Calculated properties

Compound, Symmetry, Theory, Average nearest-neighbor distance around Tl (CN = 4) [angstrom]
LiTlSSe, Cc, HSE06 hybrid DFT, 2.596